crystal & space group & case & expt. & method & remark & E_vac − E_F [eV] \\
\hline
monoclinic Re2SiGe(100) surface & P21, no. 4 & 9.7 Å film & - & DFT (PBE) & - & 4.46 \\
Th3Ge2 & P4/mbm & (101) surface, 3.6 Å film & - & DFT (r2SCAN) & - & 3.50 \\
monoclinic PtCu3(100) surface & P2/m, no. 10 & 4.2 Å film & - & DFT (r2SCAN) & - & 5.25 \\
Li3InGa & - & (11-20)-oriented film, about 9 Å thick, with Cd for the outermost In & - & DFT (PBE) & - & 3.68 \\
NiSi & Pmmn & (001) surface, 18.7 Å film & NiSi (Pnma): work function = 4.84 eV & DFT (r2SCAN) & - & 4.66 \\
MgCd3 & - & (0001)-oriented film, about 10 Å thick, with Sc for the outermost Mg & - & DFT (PBE) & doubtful & 3.90 \\
Na2Pt & P63/mmc & (10-10) surface, 16.9 Å film & - & DFT (PBEsol) & - & 2.34 \\
bcc tantalum(110) surface & - & 18.5 Å film & work function = 4.8 eV (bcc, single crystal, (110) face, thermionic emission) & DFT (PBEsol) & - & 4.84 \\
TiTaCN & R3m & (11-20) surface, 6.1 Å film & - & DFT (PBE) & - & 3.49 \\
monoclinic RuCoSi2(001) surface & P21, no. 4 & 9.1 Å film & - & DFT (PBEsol) & - & 4.57 \\
rhombohedral iron(III) sulfide(0001) surface & R-3c, no. 167 & 6.9 Å film & - & DFT (PBE) & doubtful & 4.42 \\
RuNiAl2 & P4/mmm & (110) surface, 8.5 Å film & - & DFT (PBE) & - & 4.80 \\
orthorhombic ZrNbZn2(010) surface & Amm2, no. 38 & 4.7 Å film & - & DFT (PBE) & - & 3.52 \\
vanadium dioxide(R) & - & (100) slab, 9.1 Å film & VO2 (P21/c): work function = 4.81 eV & vdW-DF2 & - & 5.95 \\
Ni2AlAs & Pmc21 & (010) surface, 17.0 Å film & - & DFT (PBE) & - & 4.65 \\
Hf3TiSe8 & - & 2D sheet & - & DFT (PBEsol) & - & 5.28 \\
orthorhombic TiNiGe(100) surface & Pnma, no. 62 & 12.2 Å film & - & DFT (PBE) & - & 2.84 \\
tetragonal TiReFeCo(110) surface & P4mm, no. 99 & 8.3 Å film & - & DFT-LDA & - & 4.78 \\
monoclinic CoV2Se4(010) surface & C2/m, no. 12 & 5.0 Å film & - & DFT (r2SCAN) & doubtful & 5.05 \\
YAuZn4 & P6/mmm & (11-20) surface, 6.6 Å film & - & DFT (PBEsol) & - & 3.45 \\
PdPb2 & I4/mcm & (101) surface, 6.7 Å film & - & DFT-LDA & - & 4.08 \\
cubic tungsten(111) surface & Im-3m, no. 229 & 3.6 Å film & work function = 4.39 eV (bcc, single crystal, (111) face) & r2SCAN+rVV10 & - & 4.35 \\
2H-WSSe & P63mc & sheet, 4 layers & - & DFT (PBE) & doubtful & 3.16 \\
CuScAsCl & R3m & sheet, 3 layers & - & optB88-vdW & doubtful & 3.89 \\